When MgZn7S4O4 [Cm] is calculated with DFT (PBEsol), the electron effective mass is 0.17 m_e.
When rhombohedral LiAl₂BiO₆ [R3] is calculated with r2SCAN+D3(BJ), the electron effective mass is 0.42 m_e.
When Mg2Ge2P3Sb [C2] is calculated with DFT (PBEsol), the electron effective mass is 0.19 m_e.
When NaTlIn2Cl4 [P2/m] is calculated with TASK, the electron effective mass is 0.60 m_e.
We ran BEEF-vdW on orthorhombic Cs₄AuBr₃ [Cmmm] and found that its electron effective mass is 0.65 m_e.
When tetragonal Pb₂LaNbO₆ [I4/m] is calculated with DFT (r2SCAN), the electron effective mass is 0.35 m_e.
We ran DFT (r2SCAN) on trigonal GaB₂As₂Sb [P3m1] and found that its electron effective mass is 0.16 m_e.
When cubic Ag₂LiGaF₆ [Fm-3m] is calculated with MVS, the electron effective mass is 0.48 m_e.
When tetragonal Ca₄GeSe₅ [I4] is calculated with DFT (LDA) (remark: doubtful), the electron effective mass is 0.40 m_e.
We ran DFT (PBEsol) on Cd2Nb2S7 [C2/m] and found that its electron effective mass is 0.39 m_e.
We ran LMBJ on rhombohedral RbAsTe₂ [R3m] and found that its electron effective mass is 0.16 m_e.
We ran MS1 on FrRb2TaO4 [I-42m] and found that its electron effective mass is 0.47 m_e.